According to RPBE, diffusion of the interstitial C along the coincidence interface of NiAl(110) with Ru(0001) (commensurate 8:15 supercell, rotated 30°, with Ru strained -0.2%/-2.2%) (remark: the same calculation in r2SCAN missed its lab check; an idealized interface) has an E_segr vs the same defect in bulk NiAl (<0 = bound) of -2.21 eV.
At the RPBE level, diffusion of the pair of substitutional S and a vacancy on Ni sites along the Σ7 (321)[-111] symmetric tilt grain boundary in CsCl-type NiAl (remark: not checked against measurements) shows an E_segr vs the same defect in bulk NiAl (<0 = bound) of -1.38 eV.